Crystal; Symmetry; Method; Remark; Volume per atom [A^3/atom]
Ru2C; Pnnm; MACE-MPA-0 (machine-learned potential); doubtful: it relaxed to a cell whose proportions differ from the given one's by over 8%; 11.5